Simulation summary

We ran r2SCAN on r2SCAN+rVV10 geometries on a slab model of the tetragonal ZrO$_2$ (110) surface (P42/nmc, free-standing, 6 cation layers) (indexed using lattice parameters 3.6, 3.6 and 5.2 Å, applied biaxial strain of -3%, nothing adsorbed) (remark: not checked against measurements; it may have no barrier to the lower form; only metastable) and found that its E$_{surf}$ (mean of both faces, relative to the equally strained crystal) is 1.64 J/m², its E − E$_{bulk}$(monoclinic P21/c, unstrained) is 612.0 meV per cation and its magnitude of the vacuum-level step across the film is 0.00 eV.

We ran LDA on r2SCAN+rVV10 geometries on a free-standing (110) film of 8 cation layers cut from monoclinic (P21/c) Hf0.5Zr0.5O2 (Hf and Zr in alternate planes, with 2 × (O replaced by 2 F) on each face per 38 Å² cell) (remark: not checked against measurements) and found that its E$_{surf}$ (mean of both faces, relative to the crystal and free HF and H2O at 0 K) is -0.28 J/m², its relative energy ΔE with the bulk m-phase (P21/c) and isolated HF and H$_2$O at 0 K as reference states is -84.5 meV per cation, its ΔE$_{bulk}$ of the parent phase relative to the m-phase (P21/c) is 0.3 meV per cation, its reaction energy ΔE$_r$ of the pristine film with HF, releasing H$_2$O, per O replaced by 2 F (negative if favourable) is -2.293 eV and its magnitude of the vacuum-level step across the film is 0.04 eV.